* CoVSi [No. 216], (001) biaxial strain, ε = +0.8%: LDA energy relative to the unstrained cell 1.930 meV/atom, mean in-plane stress, positive in tension 3.109 GPa
* In₄ZnN₄S [No. 160], (0001) biaxial strain, ε = +1%: PET-OMAD-S (machine-learned potential) energy relative to the unstrained cell 2.331 meV/atom, mean in-plane stress, positive in tension 2.279 GPa